Calculated properties

tetragonal MgRu5Si4 (#123) was studied in r2SCAN, where its volumetric mass density equals 8.30 g/cm^3.